Simulation summary

dimolybdenum nitride (Mo₂N) (#141), randomly placed N vacancies, 6.2 per 100 lattice sites, or 19% of the N sites / LDA on PBEsol geometries (remark: the perfect host distorts too; even the perfect host changes shape in PBEsol, so it may not keep this structure) / N(EF): 0.56 states/(eV atom)
freestanding ZrO₂ membrane with (010) faces and 5 cation layers, derived from the polar oIII polymorph (Pca2_1), polar axis c, bare / PBEsol on r²SCAN+rVV10 geometries (remark: not checked against measurements; it may have no barrier to the lower form; only metastable) / surface energy per unit area (mean of both faces): 1.88 J/m^2 / ΔE_tot w.r.t. the bulk P21/c phase: 681.1 meV per cation / size of the vacuum-level shift from one face to the other: 0.05 eV
SiBrCl₃ adsorbed on the Si-terminated TiSi(210) surface (b < c < a) / rev-vdW-DF2 / change in zero-point energy upon adsorption: 0.01 eV / net charge of the adsorbed species by Bader analysis: -0.10 e / adsorption-induced work function change at a coverage of one adsorbate per 0.97 nm²: -0.35 eV / highest harmonic wavenumber of the adsorbate: 584 cm^-1
short-circuited metal-insulator-metal stack of hexagonal wurtzite AlN(0001) with IrO₂-terminated SrIrO₃(001) on both sides, 8 cation planes thick, cubic perovskite SrIrO3 strained to fit the film, single domain, at the interface that the polarization points toward / r²SCAN+rVV10 (remark: not checked against measurements; an electrode reconstructed; an interface reacted) / N_contacts/A for Al(film)–O(electrode): 12.0 per nm² / smallest interatomic separation between film-side Al and electrode-side O: 1.73 Å / mean contact distance between the film's aluminum and the electrode's oxygen atoms: 1.84 Å / N_contacts/A for N(film)–Ir(electrode): 2.7 per nm² / smallest interatomic separation between film-side N and electrode-side Ir: 1.75 Å / mean contact distance between the film's nitrogen and the electrode's iridium atoms: 1.78 Å
melt-quenched amorphous InGaZnO₄ (quench rate 3 K/ps), O vacancy (charge +1; the missing O was bonded to 3 In; nearest metals In at 1.8 Å, In at 2.3 Å, In at 2.4 Å, Ga at 2.9 Å and Ga at 3.5 Å) / HSE06 on r²SCAN geometries (remark: not checked against measurements; a learned potential made the glass; it may ionize in a larger cell; this form is never the stable one in HSE06) / square root of the second central moment of the full EPR spectrum due to In, Ga and H hyperfine interactions: 484.2 mT / residual In, Ga and H hyperfine-induced ESR width without the dominant nucleus (SD of the full spectrum about its centre): 44.4 mT / spin participation number divided by the number of atoms in the cell (N ≈ 170): 0.039
gaseous ZrCl(OMe)3, name: chlorotrimethoxozirconium / ωB97X-D3(BJ) / ZPE correction: 3.436 eV
Ag1 Mg1 Y1 (#189), r2SCAN structure / r²SCAN + SOC / product of bulk resistivity and electron mean free path for current along a, with constant mean free path: 22.3 ×10⁻¹⁶ Ω m² / resistivity–mean free path product for transport along c, constant-λ approximation: 9.05 ×10⁻¹⁶ Ω m² / ρ×λ figure of merit (constant mean free path, from the isotropic average of the conductivity tensor): 15.0 ×10⁻¹⁶ Ω m²
oxygen vacancy in amorphous indium–zinc oxide (In:Zn atomic ratio 1:5), 150-atom sample no. 6 / DD-PBE0 + transition-state theory with r²SCAN prefactors (remark: a learned potential made the glass; not checked against measurements) / Arrhenius activation energy of the defect diffusivity (q = +2, 100–400 °C): 1.03 eV / log10 of the Arrhenius prefactor of the diffusivity in cm²/s for charge +2 between 100 and 400 °C: -2.3
GaF3(01-12) at its sixfold site, reaction Ga* + 3 F* + Hacac(g) → Ga vacancy + GaF2(acac)(g) + HF(g) at a top Ga atom (originally bonded to 6 F), 2.01 nm² cell / ωB97M-V//r²SCAN+rVV10 (remark: r2SCAN+rVV10 missed its lab check on which materials etch) / overall energy of reaction per atom etched: 3.28 eV
wurtzite beryllia, point defect Asᵢ, in the lowest form on its migration path / r²SCAN (remark: a rival form or path lies close; not checked against measurements) / ΔV_rel (q = -1, EF = EV): 28.6 Å3 / relaxation volume ΔV_rel of the -1 charge state, Fermi energy at the conduction band edge: 20.7 Å3
a single Cu adatom at a close-packed step of Mo(110) / transition-state theory on r²SCAN+rVV10 (remark: this method missed its lab check on barriers; the slab's magnetism may be an artefact) / k_edge per path for hopping along the step foot (T = 25 °C): 960000 s⁻¹ / k_edge per path for hopping along the step foot (T = 100 °C): 1.9e+07 s⁻¹ / k_edge per path for hopping along the step foot (T = 250 °C): 5.7e+08 s⁻¹ / k_edge per path for hopping along the step foot (T = 400 °C): 3.8e+09 s⁻¹
cleavage of the Sn–O bond by aqueous F⁻ in the Sn(OH)₃-OSn(OH)₃ cluster model of SnO₂, 1 further explicit water, etchant at 1 mol/L, a path on which the metal first binds the new group / ωB97M-V/SMD//B3LYP-D4 (remark: this method missed its lab check; in ωB97M-V/SMD it lies below a neighboring minimum, so is no barrier from that side; includes the metal's uptake of water; the metal may hold too few waters; with so few waters the separated reactants lie too high, so the etchant seems too reactive; forms with a further bridge, which can be much lower, were left out) / Gibbs free energy of the first transition state (Sn-F bond formation and H transfer) relative to the separated reactants at 25 °C: -52.9 kJ/mol